compound & symmetry & case & method & remark & result \\
\hline
Pd$_{12}$AuSn$_3$ & #123 & 197Au Mössbauer parameters & DFT (r2SCAN) & - & quadrupole splitting (QS) at the Au site 0.24 mm/s; electric field gradient (EFG) V$_{zz}$ at gold nuclei 2.24 ×10²¹ V/m²; quadrupole asymmetry parameter for gold 0.00 \\
zinc-blende GaAs & #216 & Fe on the Ga site (Fe$_{Ga}$) & hybrid DFT (HSE06) & - & ZPL energy for electron capture by the 0 charge state 0.98 eV; relaxation energy for electron capture in charge state 0 0.10 eV; vertical emission energy for radiative electron capture by the 0 state 0.88 eV; luminescence band width at room temperature for capture of an electron by the defect with charge 0 0.17 eV \\
YMnRuP$_2$ & #119 & - & DFT (r2SCAN) & - & Weiss temperature θ$_W$ -615 K \\
Ta$_2$Ni$_2$Ir & #127 & 193Ir Mössbauer parameters & DFT (r2SCAN) & - & quadrupole splitting (QS) at the Ir site 3.79 mm/s; electric field gradient (EFG) V$_{zz}$ at iridium nuclei 24.6 ×10²¹ V/m²; quadrupole asymmetry parameter for iridium 0.00 \\
CaAuGaAl$_2$ & #107 & - & DFT (r2SCAN) & - & magnitude of e²qQ/h at the Au site 214 MHz; highest NQR transition frequency for Au 107 MHz \\
rutile HfO$_2$ & - & Zr on the Hf site (Zr$_{Hf}$) & r2SCAN with HSE06 band edges & further charges may be stable & PL band width W(300 K) for hole capture by the -2 state 0.64 eV \\
Ba$_3$Te$_2$Se & #164 & - & HSE06 with spin–orbit coupling & - & intrinsic Seebeck coefficient along the a axis at 900 K -439 μV/K; S$_c$ (undoped, 900 K) -720 μV/K \\
MgPdAu & #194 & 197Au Mössbauer parameters & DFT (r2SCAN) & - & quadrupole splitting (QS) at the Au site 1.38 mm/s; electric field gradient (EFG) V$_{zz}$ at gold nuclei 13.0 ×10²¹ V/m²; quadrupole asymmetry parameter for gold 0.00 \\
Ca$_5$Sn$_2$Bi & #140 & - & DFT (r2SCAN) & - & electric field gradient (EFG) V$_{zz}$ at tin nuclei 23.1 ×10²¹ V/m²; quadrupole asymmetry parameter for tin 0.22; electric field gradient (EFG) V$_{zz}$ at bismuth nuclei 0.107 ×10²¹ V/m²; quadrupole asymmetry parameter for bismuth 0.64; magnitude of e²qQ/h at the Bi site 1.09 MHz; highest NQR transition frequency for Bi 0.176 MHz \\
CoW$_2$Cl$_{10}$ & #9 & - & r2SCAN+U+rVV10 shifted to the HSE06 gap & - & calculated E$_{onset}$ − E$_g$ 0.19 eV; threshold energy for direct absorption of 10 per micrometer 2.67 eV; coefficient of direct absorption for 589 nm light 1.6 per μm; theoretical maximum power conversion efficiency of a 0.5 μm thick solar cell from direct absorption 5.3 % \\
Ba$_3$Ir$_4$Sn$_{16}$ & #139 & - & DFT (r2SCAN) & - & electric field gradient (EFG) V$_{zz}$ at iridium nuclei 5.04 ×10²¹ V/m²; quadrupole asymmetry parameter for iridium 0.78; magnitude of e²qQ/h at the Ir site 99.3 MHz; highest NQR transition frequency for Ir 54.5 MHz \\
Zr$_2$Ni$_2$IrPtAl$_2$ & #115 & 193Ir Mössbauer parameters & DFT (r2SCAN) & - & quadrupole splitting (QS) at the Ir site 0.12 mm/s; electric field gradient (EFG) V$_{zz}$ at iridium nuclei 0.71 ×10²¹ V/m²; quadrupole asymmetry parameter for iridium 0.77 \\
YZrIrO$_6$ & #163 & 193Ir Mössbauer parameters & DFT (r2SCAN) & - & quadrupole splitting (QS) at the Ir site 3.07 mm/s; electric field gradient (EFG) V$_{zz}$ at iridium nuclei 19.7 ×10²¹ V/m²; quadrupole asymmetry parameter for iridium 0.25 \\
double perovskite La$_2$MgTiO$_6$ & - & Mn on the Mg site (Mn$_{Mg}$), under the most favorable growth conditions for the defect & r2SCAN with HSE06 band edges & further charges may be stable & defect formation energy E^f for a mid-gap Fermi level -1.05 eV \\
HfS$_2$/Bi$_2$Te$_2$Se van der Waals heterostructure & - & - & r2SCAN+rVV10 with HSE06 band edges & - & CBO (HfS$_2$ − Bi$_2$Te$_2$Se) 0.283 eV \\
La6IrPt5 & C2/m & 193Ir Mössbauer spectrum & DFT (r2SCAN) & - & quadrupole splitting (QS) at the Ir site -0.20 mm/s \\
K2AuAt & P21/m & - & r2SCAN+rVV10 shifted to the HSE06 gap & - & coefficient of direct absorption for 589 nm light 17 per μm \\
ZnS$_2$O$_7$ & #2 & absolute temperature 300 K & DFT (r2SCAN) & - & a-axis lattice thermal conductivity of a single 100 nm grain 2.0 W m-1 K-1; b-axis κ$_{ph}$ within one 100 nm crystallite 1.8 W m-1 K-1; c-axis κ$_{ph}$ within one 100 nm crystallite 1.4 W m-1 K-1 \\
rhombohedral GeTe & - & electrons in the conduction band & HSE06 with spin–orbit coupling & - & peak relaxation-time-normalized power factor at room temperature with S at least 100 μV K⁻¹ in absolute value 10 ×10¹⁰ W/(m K² s) \\
MoRuRhIr & #47 & - & DFT (r2SCAN) & - & quadrupole asymmetry parameter for rhodium 0.46; electric field gradient (EFG) V$_{zz}$ at iridium nuclei 3.07 ×10²¹ V/m²; quadrupole asymmetry parameter for iridium 0.25 \\
Nb6Ru5Ir & Cm & - & DFT (r2SCAN) & - & electric field gradient (EFG) V$_{zz}$ at iridium nuclei -8.43 ×10²¹ V/m²; quadrupole asymmetry parameter for iridium 0.40; magnitude of e²qQ/h at the Ir site 166 MHz; highest NQR transition frequency for Ir 85.3 MHz \\
Sr2BiV3O11 & P-1 & Pb on Bi's site, in the growth that favours it most & r2SCAN with HSE06 band edges & - & defect formation energy at the valence band maximum (q = +1) -0.53 eV \\
ordered In$_{0.75}$Al$_{0.25}$Sb & #215 & Mn on the In site (Mn$_{In}$), under the most favorable growth conditions for the defect & r2SCAN+rVV10 with HSE06 band edges & further charges may be stable & defect formation energy at the valence band maximum (q = -1) 1.16 eV \\
K$_3$Al$_2$As$_3$ & #11 & native Al interstitial (Al$_{i}$) & r2SCAN+rVV10 with HSE06 band edges & - & (0/-) defect level below the bottom of the conduction band 0.62 eV \\
BaLaAuS$_3$ & #63 & - & r2SCAN with spin–orbit coupling & - & intrinsic electron or hole concentration at 900 K 5.3e+14 per cm³ \\
ScTa$_3$Fe$_8$ & #160 & - & r2SCAN with spin–orbit coupling & - & MAE per unit volume -2.90 MJ/m³; magnetic anisotropy energy (MAE) -0.37 meV per magnetic atom \\
Pb$_2$B$_2$O$_5$ & #1 & Eu on the Pb site (Eu$_{Pb}$), 1a site (0.66, 0.47, 0.66), most favorable growth conditions for the defect & r2SCAN with HSE06 band edges & - & defect formation energy at the valence band maximum (q = +1) -0.65 eV \\
cubic K$_2$PtBr$_6$ & - & - & HSE06 with spin–orbit coupling & - & undoped conductivity σ divided by scattering time τ at 900 K 7.8e-05 ×10¹⁸ per Ω m s \\
Se-Sb glass (46 at.% Sb, balance Se) & - & - & r2SCAN+rVV10 & a learned potential made the glass; the Young's modulus and mean coordination missed their lab checks & average bond length 2.670 Å \\
CsHgGa$_2$Br$_8$ & #148 & - & r2SCAN+rVV10 shifted to the HSE06 gap & - & threshold energy for direct absorption of 10 per micrometer 3.23 eV \\
MnIrS$_3$ & #148 & - & r2SCAN with spin–orbit coupling & - & MAE per unit volume -1.16 MJ/m³; magnetic anisotropy energy (MAE) -0.63 meV per magnetic atom \\
SrZr$_4$(AsO$_4$)$_6$ & #148 & Nb on the Zr site (Nb$_{Zr}$), 6c site at fractional coordinates (0, 0, 0.36), growth optimized for forming this defect & r2SCAN with HSE06 band edges & - & defect formation energy E^f for a mid-gap Fermi level 0.29 eV \\